DFT results

Calculations on In3Pd2 [No. 164] with r²SCAN yield a 300 K resistivity of 8-nm-wide square nanowires calculated with the r²SCAN functional of 21.0 micro-ohm cm. Calculations on FeGa2Mn [No. 139] with r2SCAN+rVV10 yield a V/N of 13.3 Å³/atom. With r2SCAN+rVV10, we obtain for CrTeBr [Pmmn] a ρ of 5.44 g/cm³, an energy relative to competing phases of 27 meV atom⁻¹, a cohesive energy of 3.29 eV per atom and a density of states at the Fermi energy of 0.17 per eV per atom. Calculations on Cr8Tc [No. 148] (gap: HSE06, wavelength: 248, period: 100, width: 30, height: 150) with Meep, on r2SCAN yield a wire-grid extinction ratio (ER) at λ = 248 nm of 29.6 dB and a wire-grid transmittance T at λ = 248 nm of 59 %.